First-principles data

We ran r2SCAN on Li2CdSn (#216) and found that its solar absorptance at zero transmittance is 45 %, its visible light transmission (VLT) through a 10 nm film is 16 % and its average interband ε₂ between 800 and 2500 nm is 15.
We ran r²SCAN+U shifted to the HSE06 gap on Na2CoCl2F2 (#12) and found that its refractive index at 589 nm in a direction 59° from the a axis is 1.57, its refractive index at 589 nm at 29° to the c axis is 1.63 and its refractive index at 589 nm for light polarized along b is 1.64.
We ran r²SCAN+rVV10 on Li3NdHo2Te6 (#12) and found that its electron effective mass m* is 0.39 m_e.
When La2Ag2O2SeS (P4mm) is calculated with r2SCAN, the E_hull is 1 meV/atom, the cohesion energy is 5.32 eV/atom and the theoretical density is 6.79 g/cc.